## Cu$_2$ZnSnSe$_4$ (CZTSe) (I-42m), +2.4% biaxial strain in the (001) plane
DFT (PBE) results
calculated band gap: 0.00 eV
experimental value: unstrained Cu2ZnSnSe4 (tetragonal, I-4): band gap 1.0 eV

## ordered Cd$_{0.8}$Hg$_{0.2}$Se (Cm)
DFT (PBEsol) results
energy of formation: -0.49 eV per atom